First-principles data

[hybrid DFT (HSE06)] Ba8Bi4O17 (Cm, no. 8): computed band gap = 1.90 eV
[DFT (r2SCAN)] ferroelectric LiNbO3 (R3c, no. 161): bulk modulus = 117 GPa; vs experiment: bulk modulus 112 GPa